DFT results

crystal & symmetry & method & average volume per atom [Å³/atom] \\
\hline
Cr3Rh4 & I4/mmm & PET-OMat-S (machine-learned potential) & 13.1 \\